Calculations on the gas-phase reaction Zr(MeCp)(OtBu)3 → Zr(MeCp)(OtBu)2 + OtBu with r2SCAN-D4//PBE0-D3(BJ) (remark: not checked against measurements) yield a bond dissociation enthalpy, ΔH_298 of 432.8 kJ/mol. Calculations on the gas-phase reaction GaPhCl2 → GaCl2 + Ph with ωB97M(2)//PBE0-D3(BJ) (remark: not checked against measurements) yield a bond dissociation enthalpy, ΔH_298 of 368.3 kJ/mol. With ωB97M(2)//PBE0-D3(BJ), we obtain for the gas-phase reaction Ge(iBu)Cl3 → GeCl3 + iBu a bond dissociation enthalpy, ΔH_298 of 333.5 kJ/mol. Calculations on the gas-phase reaction Zr(OSiMe3)4 → Zr(OSiMe3)3 + OSiMe3 with ωB97M-V//PBE0-D3(BJ) (remark: not checked against measurements) yield a bond dissociation enthalpy, ΔH_298 of 564.8 kJ/mol, a Gibbs free energy change of the reaction at 298 K and 1 bar of 501 kJ/mol, a Gibbs free energy change of the reaction at 500 K and 1 bar of 455 kJ/mol and a Gibbs free energy change of the reaction at 700 K and 1 bar of 409 kJ/mol. With CCSD(T)//PBE0-D3(BJ), we obtain for the gas-phase reaction AgCp → Ag + Cp (remark: not checked against measurements) a bond dissociation enthalpy, ΔH_298 of 155.6 kJ/mol. Calculations on the gas-phase reaction SnCl2 → SnCl + Cl with PBE0-D3(BJ) (remark: spin-orbit coupling is treated only roughly) yield a bond dissociation enthalpy, ΔH_298 of 379.8 kJ/mol and an entropy change of the reaction at 298 K and 1 bar of 113 J/(mol K). Calculations on the gas-phase reaction Sr(OAc)2 → Sr(OAc) + OAc with ωB97M(2)//PBE0-D3(BJ) (remark: not checked against measurements) yield a bond dissociation enthalpy, ΔH_298 of 524.5 kJ/mol. Calculations on the gas-phase reaction TaO(OH)3 → TaO(OH)2 + OH with r2SCAN-D4//PBE0-D3(BJ) (remark: not checked against measurements) yield a bond dissociation enthalpy, ΔH_298 of 523.0 kJ/mol. Calculations on the gas-phase reaction Ni(vtms)(CO)3 → Ni(CO)3 + SiMe3(vinyl) (vtms: vinyltrimethylsilane) with r2SCAN-D4//PBE0-D3(BJ) (remark: this method missed its lab check) yield a bond dissociation enthalpy, ΔH_298 of 96.0 kJ/mol. With PBE0-D3(BJ), we obtain for the gas-phase reaction SnHI3 → SnI3 + H a bond dissociation enthalpy, ΔH_298 of 249.4 kJ/mol and an entropy change of the reaction at 298 K and 1 bar of 119 J/(mol K). With CCSD(T)//PBE0-D3(BJ), we obtain for the gas-phase reaction SbEt → Sb + Et a bond dissociation enthalpy, ΔH_298 of 185.9 kJ/mol. Calculations on the gas-phase reaction GeHBr3 → GeHBr2 + Br with ωB97M(2)//PBE0-D3(BJ) yield a bond dissociation enthalpy, ΔH_298 of 323.1 kJ/mol. Calculations on the gas-phase reaction GeMe(NMe2)3 → GeMe(NMe2)2 + NMe2 with PBE0-D3(BJ) (remark: not checked against measurements) yield a bond dissociation enthalpy, ΔH_298 of 291.6 kJ/mol and an entropy change of the reaction at 298 K and 1 bar of 205 J/(mol K). With ωB97M(2)//PBE0-D3(BJ), we obtain for the gas-phase reaction BBr3(NH3) → BBr3 + NH3 (remark: this method missed its lab check) a bond dissociation enthalpy, ΔH_298 of 113.2 kJ/mol. Calculations on the gas-phase reaction AlH2(SMe) → AlH2 + SMe with CCSD(T)//PBE0-D3(BJ) (remark: not checked against measurements) yield a bond dissociation enthalpy, ΔH_298 of 378.4 kJ/mol. With r2SCAN-D4//PBE0-D3(BJ), we obtain for the gas-phase reaction Al(NMe2)(OiPr)2 → Al(OiPr)2 + NMe2 (remark: not checked against measurements) a bond dissociation enthalpy, ΔH_298 of 356.1 kJ/mol.